LiCaAlF6 (P-31c): calculated and measured properties

Lattice thermal conductivity at 300 K: calculated: Boltzmann equation in PET-MAD, on a structure that the potential relaxed and DFT didn't, by the Boltzmann equation in a learned potential 4.6 W/(m K) | expt.: 5.5 W/(m K) (thermal conductivity, single crystal)